Simulation summary

Q: What does B2GP-PLYP-D3(BJ)//ωB97X-D3(BJ) give for the gas-phase dissociative electron attachment e⁻ + SiH3(OiPr) → SiH3 + OiPr⁻ (remark: not checked against measurements)?
A: The thermochemical threshold energy at 0 K is 2.99 eV.